DFT results

- Ir(acac)(CO)2* → Ir(CO)2* + acac* step on iridium (111) precovered with 15.5 Zn per nm², 1.61 nm² cell, acac: acetylacetonate: rev-vdW-DF2 (remark: DFT didn't follow the whole path) transition-state Ir–O bond length for the bond being broken 2.22 Å, TS imaginary mode frequency with a frozen slab (absolute value) 121 cm-1, q_Bader(ads) at the TS -1.16 e, ΔE_ZPE‡ for the forward reaction -0.12 eV